Computed values

crystal	symmetry	functional	hole conductivity effective mass (directional harmonic mean) [m_0]
WMo₂S₃Te₃	Cm, monoclinic	optPBE-vdW	0.975